First-principles data

crystal & symmetry & case & method & remark & result \\
\hline
orthorhombic perovskite barium metaplumbate & - & +2.4% biaxial strain parallel to (001), zero out-of-plane strain & DFT-PBE & - & mean nearest-neighbor separation 2.346 Å; minimum distance from O to its nearest neighbors 2.242 Å; longest O–neighbour distance in the first coordination sphere 2.263 Å \\
CuPt-ordered InAlP2 & R3m & -2.4% biaxial strain in the (0001) plane & PET-MAD-S 1.6 (machine-learned potential) & - & mean atomic volume 22.2 A^3/atom \\
Li$_3$AsTe$_4$ & No. 121 & - & PET-OMAD-S (machine-learned potential) & without LO-TO splitting & highest phonon wavenumber at q = 0 (without LO–TO splitting) 389 cm^-1 \\
molybdenum ditelluride (MoTe$_2$) & - & ultrathin sheet, uniaxial strain ε$_{xx}$ = +2.4%, x ∥ shortest lattice vector & DFT-PBE & - & CBM depth below vacuum 3.89 eV \\
NbVNi6 & C2/m & - & vdW-DF-C09 & - & enthalpy of formation -0.29 eV per atom \\
CuSn$_2$ZnO$_4$ & No. 129 & - & PBE+D3(BJ) & doubtful & highest spin moment of any atom 0.181 μB \\
Na$_2$CoGaO$_4$ & No. 12 & uniaxial strain ∥ [010]: +0.8% & DFT-PBEsol & - & unit-cell edge length a 10.59 Å; lattice parameter b 2.963 Å; c lattice constant 5.071 Å; calculated density 5.044 g/cc; mean nearest-neighbor separation 2.045 Å; minimum distance from Ga to its nearest neighbors 1.997 Å \\
CrTiCN & No. 47 & -1.2% biaxial strain parallel to (001) & PET-OMat-S (machine-learned potential) & - & mean atomic volume 9.3 A^3/atom \\